NaSb(001) surface (space group P2₁/c, No. 14), 11.0 Å slab | LDA | ionization energy: 3.7 eV
Ti4SiPd (space group P-6m2), (11-20) surface, 4.5 Å film | PBEsol | workfunction: 4.0 eV
CsK₃Pb₂O₆ (space group Pm, No. 6) | LDA (remark: doubtful) | harmonic mean of the directional hole effective masses: 2.124 m₀
FeBC(101̄0) surface (space group P6₃mc, No. 186), 9.4 Å slab | PBEsol (remark: doubtful: it includes the strain energy of another functional's geometry) | surface energy per unit area: 2.5 J m-2
ordered In₃Te₃.₅Se₀.₅ (space group R3m, No. 160), far configuration | rVV10 (remark: doubtful) | average DOS within approximately ±0.4 eV of the Fermi level: 0.310 states/eV per atom
Pt₂Pd₄GeSi₂(110) surface (space group Amm2, No. 38), 5.2 Å slab | PBEsol | average DOS within approximately ±0.2 eV of the Fermi level: 0.446 states/eV per atom
NbMnGe(101̄0) surface (space group P6̄2m, No. 189), 11.0 Å slab | LDA | workfunction: 4.4 eV
Mg2In4SbAs (space group Cc) | PBEsol | formation energy from the elements: -0.1 eV atom⁻¹
LaHg₂ (space group P6/mmm, No. 191), neutral V(La), biaxial ε∥ = -1% on (0001), 36 atoms/cell | PBEsol | average DOS within approximately ±0.4 eV of the Fermi level: 0.706 states/eV per atom
AlH3 (space group R-3c), (11-20) surface, 11.2 Å film | AM05 | conduction band minimum below the vacuum level: 4.9 eV
InGaAlAs₃ (space group P3m1, No. 156) | PBE (remark: doubtful: it includes the strain energy of another functional's geometry) | formation energy from the elements: -0.3 eV atom⁻¹
Sn₂SSeTe₂ (space group P3m1, No. 156) | LDA | bulk modulus B0: 37 GPa